Simulation summary

## alpha-quartz SiO2 (P3221), N on O's site next to P on Si's site, charge 0, C1 symmetry, local vibrational mode: the 3rd highest of 3, in a phonon gap
r²SCAN results
remark: its lab check passed, but had no case like this
harmonic wavenumber: 1007 cm-1

## monoclinic hafnium oxide, F(i)-H(i), charge 0, C1 symmetry, local vibrational mode: the highest of 2, mainly a stretch of O-H
PBEsol at r²SCAN's lattice results
harmonic wavenumber: 3358 cm-1

## Si(100)-(2×1) with coadsorbed NH2 and H (one pair per dimer, all NH2 along one edge of the dimer row), band of the bend of SiH bonded to three Si (4 modes per cell) at the reacting site before the step N-H* + MoO2Cl2 → N-MoO2Cl* + HCl, 1.2 nm² cell
r²SCAN+rVV10 results
harmonic wavenumber (intensity-weighted mean): 619 cm-1
harmonic wavenumber with D in place of H: 458 cm-1

## β-Si3N4(0001) with 6.0 F and 6.0 NH per nm², band of the bend of NH bonded to two Si (mixed with the antisymmetric Si-N stretch of NH bonded to two Si; 9 modes per cell), 1.5 nm² cell
r²SCAN+rVV10 results
remark: such values missed their lab check in r2SCAN+rVV10
harmonic wavenumber (intensity-weighted mean): 1181 cm-1
harmonic wavenumber with D in place of H: 1056 cm-1

## hydroxyl-covered (0001) face of alpha-Al2O3 with 15.3 bridged OH groups/nm², band of the bend of OH bonded to two Al and Mo (mixed with the bend of OH bonded to two Al; the highest in wavenumber of 4 such; one mode per cell) at the reacting site after the step O-H* + MoOCl4 → O-MoOCl3* + HCl, 1.4 nm² cell
r²SCAN+rVV10 results
remark: such values missed their lab check in r2SCAN+rVV10; the product may have lower forms
harmonic wavenumber: 1147 cm-1
harmonic wavenumber with D in place of H: 839 cm-1